Simulation summary

When tetragonal CaMg3Au4 [P4/mmm, tetragonal] is calculated with DFT-PBEsol, the near-Fermi-level density of states (DOS, window half-width ≈ 0.2 eV) is 0.326 states/eV per atom.